Calculations on SnP in I4mm with PBEsol + Boltzmann transport (remark: the same calculation in r2SCAN missed its lab check) yield a phonon-limited resistivity at 673 K (along a) of 13.4 μΩ cm, a phonon-limited resistivity at 673 K (along c) of 67.6 μΩ cm and a phonon-limited resistivity at 673 K (averaged over directions) of 18.3 μΩ cm. Calculations on tetragonal yttrium dicarbide in I4/mmm, no. 139 with PBEsol + Boltzmann transport (remark: the same calculation in r2SCAN missed its lab check) yield a phonon-limited resistivity at 673 K (along a) of 39.2 μΩ cm, a phonon-limited resistivity at 673 K (along c) of 23.4 μΩ cm and a phonon-limited resistivity at 673 K (averaged over directions) of 32.0 μΩ cm. Calculations on Be2Nb3 in P4/mbm, no. 127 with r²SCAN + spin-orbit coupling + Boltzmann transport (remark: the same calculation in r2SCAN missed its lab check; the mean free path is too short for Boltzmann transport to be reliable) yield a phonon-limited resistivity at 673 K (along a) of 119 μΩ cm, a phonon-limited resistivity at 673 K (along c) of 68.1 μΩ cm and a phonon-limited resistivity at 673 K (averaged over directions) of 95.3 μΩ cm. With r²SCAN + spin-orbit coupling + Boltzmann transport, we obtain for Cu2La in P6/mmm, no. 191 (remark: the same calculation in r2SCAN missed its lab check) a phonon-limited resistivity at 673 K (along a) of 39.5 μΩ cm, a phonon-limited resistivity at 673 K (along c) of 65.5 μΩ cm and a phonon-limited resistivity at 673 K (averaged over directions) of 45.5 μΩ cm. With RPBE + Boltzmann transport, we obtain for Pd5MgP in P4/mmm, no. 123 (remark: the same calculation in r2SCAN missed its lab check) a phonon-limited resistivity at 673 K (along a) of 33.3 μΩ cm, a phonon-limited resistivity at 673 K (along c) of 23.4 μΩ cm and a phonon-limited resistivity at 673 K (averaged over directions) of 29.2 μΩ cm. Calculations on δ-SnAu in P63/mmc, no. 194 with r²SCAN + Boltzmann transport (remark: this method missed its lab check) yield a phonon-limited resistivity at 673 K (along a) of 24.6 μΩ cm, a phonon-limited resistivity at 673 K (along c) of 33.9 μΩ cm and a phonon-limited resistivity at 673 K (averaged over directions) of 27.1 μΩ cm. Calculations on Ti3B4 in Immm, no. 71 with PBEsol + Boltzmann transport (remark: the same calculation in r2SCAN missed its lab check) yield a phonon-limited resistivity at 673 K (along a) of 23.6 μΩ cm, a phonon-limited resistivity at 673 K (along b) of 47.2 μΩ cm, a phonon-limited resistivity at 673 K (along c) of 52.0 μΩ cm and a phonon-limited resistivity at 673 K (averaged over directions) of 36.3 μΩ cm. With RPBE + Boltzmann transport, we obtain for CaNi2Si2 in I4/mmm (remark: the same calculation in r2SCAN missed its lab check) a phonon-limited resistivity at 673 K (along a) of 34.8 μΩ cm, a phonon-limited resistivity at 673 K (along c) of 31.2 μΩ cm and a phonon-limited resistivity at 673 K (averaged over directions) of 33.5 μΩ cm. With RPBE + Boltzmann transport, we obtain for SrNi3Ge2 in P63/mmc (remark: the same calculation in r2SCAN missed its lab check) a phonon-limited resistivity at 673 K (along a) of 24.5 μΩ cm, a phonon-limited resistivity at 673 K (along c) of 450 μΩ cm and a phonon-limited resistivity at 673 K (averaged over directions) of 35.8 μΩ cm. Calculations on Ni2LuGe2 in I4/mmm, no. 139 with RPBE + Boltzmann transport (remark: the same calculation in r2SCAN missed its lab check) yield a phonon-limited resistivity at 673 K (along a) of 73.7 μΩ cm, a phonon-limited resistivity at 673 K (along c) of 37.4 μΩ cm and a phonon-limited resistivity at 673 K (averaged over directions) of 55.6 μΩ cm. With r²SCAN + Boltzmann transport, we obtain for D022 Pd3Nb (remark: this method missed its lab check) a phonon-limited resistivity at 673 K (along a) of 25.8 μΩ cm, a phonon-limited resistivity at 673 K (along c) of 46.7 μΩ cm and a phonon-limited resistivity at 673 K (averaged over directions) of 30.3 μΩ cm. With r²SCAN + Boltzmann transport, we obtain for Co2HfSi2 in I4/mmm, no. 139 (remark: this method missed its lab check) a phonon-limited resistivity at 673 K (along a) of 45.1 μΩ cm, a phonon-limited resistivity at 673 K (along c) of 18.4 μΩ cm and a phonon-limited resistivity at 673 K (averaged over directions) of 30.4 μΩ cm. With PBEsol + Boltzmann transport, we obtain for Al2Zn2Ca in I4/mmm, no. 139 (remark: the same calculation in r2SCAN missed its lab check) a phonon-limited resistivity at 673 K (along a) of 18.3 μΩ cm, a phonon-limited resistivity at 673 K (along c) of 24.4 μΩ cm and a phonon-limited resistivity at 673 K (averaged over directions) of 20.0 μΩ cm. With PBEsol + Boltzmann transport, we obtain for Au2Nb in P6/mmm, no. 191 (remark: the same calculation in r2SCAN missed its lab check; the phonons aren't converged; the lattice has imaginary phonons at 295 K in one or more functionals) a phonon-limited resistivity at 673 K (along a) of 57.0 μΩ cm, a phonon-limited resistivity at 673 K (along c) of 20.6 μΩ cm and a phonon-limited resistivity at 673 K (averaged over directions) of 35.8 μΩ cm. Calculations on PtCd in P4/mmm with r²SCAN + spin-orbit coupling + Boltzmann transport (remark: the same calculation in r2SCAN missed its lab check) yield a phonon-limited resistivity at 673 K (along a) of 11.7 μΩ cm, a phonon-limited resistivity at 673 K (along c) of 7.15 μΩ cm and a phonon-limited resistivity at 673 K (averaged over directions) of 9.64 μΩ cm. With RPBE + Boltzmann transport, we obtain for CuNiSb2 in P-3m1, no. 164 (remark: the same calculation in r2SCAN missed its lab check) a phonon-limited resistivity at 673 K (along a) of 21.8 μΩ cm, a phonon-limited resistivity at 673 K (along c) of 39.6 μΩ cm and a phonon-limited resistivity at 673 K (averaged over directions) of 25.6 μΩ cm.